compound, system, method, remark, 20 eV total electron ionisation (EI) cross-section [Å²], 30 eV total electron ionisation (EI) cross-section [Å²], 50 eV total electron ionisation (EI) cross-section [Å²], 70 eV total electron ionisation (EI) cross-section [Å²], 100 eV total electron ionisation (EI) cross-section [Å²], 200 eV total electron ionisation (EI) cross-section [Å²]
gaseous HfF4, name: hafnium tetrafluoride, binary-encounter-Bethe (BEB) theory on Hartree-Fock orbitals with an ωB97M-V threshold, not checked against measurements; its ionization threshold is unsure; Hartree-Fock's electronic state may differ from DFT's, 0.669, 2.83, 5.20, 6.36, 6.99, 6.61
gaseous ZrF4, name: zirconium tetrafluoride, binary-encounter-Bethe (BEB) theory on Hartree-Fock orbitals with an ωB97M-V threshold, not checked against measurements; Hartree-Fock's electronic state may differ from DFT's, 0.944, 3.23, 5.69, 6.88, 7.50, 7.03